Computed values

Within r2SCAN+rVV10, LaCuOTe (lanthanum copper oxytelluride) in #129 is found to have a formation energy per atom of -2.11 eV atom⁻¹.

BiGeRbS4 in #14 was studied in HSE, where its formation energy per atom equals -0.70 eV atom⁻¹.

Within SCAN, C15 lanthanum dialuminide is found to have a formation energy per atom of -0.54 eV atom⁻¹. In the lab, it shows a formation enthalpy of -36 kcal/mol, or -0.52 eV/atom (298 K).

K2SiO3 (potassium metasilicate) in #14 was studied in revTPSS, where its formation energy per atom equals -2.36 eV atom⁻¹. In experiments on K2SiO3 (phase not stated), the formation enthalpy is -372.5 kcal/mol (298 K).